Calculated properties

[PBEsol on rescaled r²SCAN geometries] GaN (No. 186), decohesion at a (10-10) layer of interstitial copper atoms, wurtzite, 1.51 Cu atoms/nm² (1 per 4 primitive surface cells), charge-neutral supercell, cleaved across an interlayer spacing of 1.84 Å, both faces terminated by Ga and N (remark: not checked against measurements; may be of another magnetic state): change in relaxed ideal work of fracture per Cu atom (energy at the new surface minus that in the bulk, negative if embrittling) = -3.54 eV, relative change in relaxed work of separation with respect to the pure crystal = -24.1 %, relaxed cleavage energy (sum over both faces) = 2.69 J/m2